{"compound": "amorphous InGaO_x (In/Ga = 1/1)", "system": "In atom (bonded to 4 O; to 5 O without the defect; 3.87 Å from the defect) at an O vacancy (charge +2; the missing O was bonded to 1 In and 2 Ga; nearest metals Ga at 2.1 Å, In at 2.3 Å, Ga at 2.4 Å, Ga at 3.0 Å and In at 3.5 Å)", "method": "LAK on r2SCAN geometries", "remark": "such values missed their lab check, which had only other elements; a learned potential made the glass", "¹¹⁵In NQCC (C_Q) [MHz]": 307}